Simulation summary

Within r2SCAN, tetragonal PWO is found to have an effective mass of electrons in the (001) plane of 0.78 m_e and an effective mass of electrons along the crystallographic c axis of 17 m_e. Within r2SCAN+U, SrUVO6 [P312] is found to have a net magnetic moment μ of 0.11 μB per atom. Within r2SCAN+rVV10, C$_{7}$H$_{3}$KN$_{2}$O$_{6}$ [C2/c] is found to have an effective mass of electrons at an angle of 3° to the normal of the ab plane of 1.9 m_e and a conduction-band effective mass at 3° from the a axis of 5.8 m_e. HfVW [Imma] was studied in r2SCAN, where its density of states at the Fermi level equals 1.33 per eV per atom. Within r2SCAN, SrPt4Ga2 [P42/mnm] is found to have an absolute value of eQV_zz/h at the gallium nucleus of 36.2 MHz and a highest pure quadrupole resonance frequency of gallium of 18.1 MHz. Within r2SCAN, Zr3NiIrAuAl3 [P-6] is found to have an elastic stiffness C11 of 248 GPa, an elastic stiffness C12 of 88.1 GPa, an elastic stiffness C13 of 127 GPa, an elastic stiffness C33 of 210 GPa and an elastic stiffness C44 of 102 GPa. Within r2SCAN, LaRh$_{2}$Al$_{2}$ [I4/mmm] is found to have a CIE L* of 79, an a* (CIELAB colour) of 0.00, a b* (CIELAB color) of 5 and a C* (CIELAB color) of 5. NiMnSe$_{2}$ [P4/mmm] was studied in r2SCAN+rVV10, where its net magnetic moment μ equals 0.00 μB per atom. Within r2SCAN shifted to the HSE06 gap, Ba$_{6}$Co$_{25}$S$_{27}$ [P$\bar{1}$] is found to have a calculated E$_{onset}$ − E$_{g}$ of 0.05 eV, a photon energy at which the direct absorption coefficient reaches 10 μm⁻¹ of 1.25 eV, an α$_{dir}$(589 nm) of 41 per μm and a theoretical maximum power conversion efficiency of a 0.5 μm thick solar cell from direct absorption of 29.6 %. Within HSE06, YIn$_{3}$Se$_{6}$ [P2$_{1}$/m] is found to have a calculated energy gap of 1.00 eV. Within r2SCAN, MnCo [Cmmm] is found to have a net magnetic moment μ of 0.00 μB per atom. Within r2SCAN, RhPt$_{3}$ [Cmmm] is found to have an average atomic basin volume of rhodium from Bader analysis of 13.7 Å3 and an average atomic basin volume of platinum from Bader analysis of 15.4 Å3. Within r2SCAN, Ba2PdHfO6 [Fm-3m] is found to have a K$_{0}$ of 168 GPa. Within r2SCAN+rVV10, Ag$_{2}$HgSn$_{2}$Br$_{6}$ [P$\bar{1}$] is found to have an Ag 4d electron count per atom (filled states) of 9.9, a normalized first moment of the occupied Ag 4d projected density of states about the VBM of -2.75 eV, a Hg 5d electron count per atom (filled states) of 10, a normalized first moment of the occupied Hg 5d projected density of states about the VBM of -5.47 eV, a Sn 5s electron count per atom (filled states) of 1.9 and a normalized first moment of the occupied Sn 5s projected density of states about the VBM of -5.37 eV. Hf$_{6}$NbBi$_{2}$ [P$\bar{6}$2m] was studied in r2SCAN, where its mean imaginary part of the interband dielectric function from 800 to 2500 nm equals 40. KTlCaBr$_{6}$ [P$\bar{3}$1c] was studied in r2SCAN+rVV10, where its normalized first moment of the occupied Br 4p projected density of states about the VBM equals -0.92 eV. Zr$_{3}$Nb$_{3}$Ru$_{10}$B$_{4}$ [Amm2] was studied in r2SCAN, where its E$_{f}$ equals -0.65 eV atom⁻¹. Within r2SCAN, WCo$_{2}$Ir [Ama2] is found to have an average volume per atom of 12.7 A^3/atom. AuSb$_{2}$As [Cm] was studied in r2SCAN, where its real part of the relative permittivity at 633 nm equals -14 and its imaginary part of the dielectric constant at a wavelength of 633 nm equals 32. Within r2SCAN, LiMnUS$_{4}$ [Imma] is found to have a DOS at E$_{F}$ with SOC of 0.26 per eV per atom. Within r2SCAN, CaLaAg$_{4}$ [F$\bar{4}$3m] is found to have an E$_{f}$ of -0.21 eV atom⁻¹. Within r2SCAN, Ti3AgZn4 [Pmmm] is found to have a K$_{0}$ of 111 GPa. WFe$_{3}$ [P4/mmm] was studied in r2SCAN, where its plasma energy equals 4.89 eV, its Fermi-surface rms average of v$_{F}$ equals 4.73 ×10⁵ m/s, its ρ$_{0}$ × λ equals 10.6 ×10⁻¹⁶ Ω m², its ω$_{p}$,min equals 4.88 eV, its highest plasma frequency ω$_{p}$ in any direction equals 4.89 eV and its ρ$_{0λ}$ along the best axis equals 10.4 ×10⁻¹⁶ Ω m². Within r2SCAN+rVV10, SrCaZnSbAs [Cmc2$_{1}$] is found to have a mean net atomic charge of Sr from Bader analysis of 1.42 e, a mean net atomic charge of Ca from Bader analysis of 1.39 e, a mean net atomic charge of Zn from Bader analysis of 0.27 e, a mean net atomic charge of Sb from Bader analysis of -1.53 e and a mean net atomic charge of As from Bader analysis of -1.56 e. Y$_{2}$CrO$_{5}$ [Pnma] was studied in r2SCAN+U, where its energy separation to the next valence band of the same spin equals 0.00 eV. Within r2SCAN+rVV10, C$_{10}$H$_{21}$ClN$_{2}$O [P2$_{1}$] is found to have a C 2p electron count per atom (filled states) of 2.9, a normalized first moment of the occupied C 2p projected density of states about the VBM of -5.37 eV, a H 1s electron count per atom (filled states) of 0.6, a normalized first moment of the occupied H 1s projected density of states about the VBM of -5.61 eV, an O 2p electron count per atom (filled states) of 4.7 and a normalized first moment of the occupied O 2p projected density of states about the VBM of -3.16 eV. Mg$_{2}$HfRh$_{4}$Ga [P4/mmm] was studied in r2SCAN, where its Hf 5d electron count per atom (filled states) equals 2.9, its DOS-weighted average of E − E$_{F}$ over occupied Hf 5d states equals -3.10 eV, its Rh 4d electron count per atom (filled states) equals 8.6, its DOS-weighted average of E − E$_{F}$ over occupied Rh 4d states equals -2.58 eV, its Ga 4s electron count per atom (filled states) equals 1.2 and its DOS-weighted average of E − E$_{F}$ over occupied Ga 4s states equals -7.26 eV. Within r2SCAN, Zr$_{2}$PdAu [Pmc2$_{1}$] is found to have a mean net atomic charge of Zr from Bader analysis of 1.64 e, a mean net atomic charge of Pd from Bader analysis of -1.53 e and a mean net atomic charge of Au from Bader analysis of -1.75 e. CsLi$_{2}$Br$_{2}$Cl [Cmcm] was studied in r2SCAN+rVV10 shifted to the HSE06 gap, where its photon energy at which the direct absorption coefficient reaches 1 μm⁻¹ equals 6.17 eV, its calculated E$_{onset}$ − E$_{g}$ equals 0.12 eV, its photon energy at which the direct absorption coefficient reaches 10 μm⁻¹ equals 6.87 eV, its α$_{dir}$(589 nm) equals 0.00 per μm and its theoretical maximum power conversion efficiency of a 0.5 μm thick solar cell from direct absorption equals 0.0 %. AgZn2WO6 [P1] was studied in r2SCAN, where its largest sphere-integrated spin magnetic moment equals 0.43 μ_B. Within r2SCAN+U, Li$_{6}$Cr$_{2}$O$_{7}$ [P$\bar{1}$] is found to have a net magnetic moment μ of 0.00 μB per atom. Within r2SCAN, ZrTiSi4 [Amm2] is found to have a Si–Si nearest-neighbor distance of 2.38 angstrom, a Ti–Si nearest-neighbor distance of 2.61 angstrom and a Zr–Si nearest-neighbor distance of 2.70 angstrom.